{"compound": "Au2Ga2S3Se", "space_group": "C2, No. 5", "method": "hybrid DFT (HSE06)", "calculated band-gap energy [eV]": 1.80}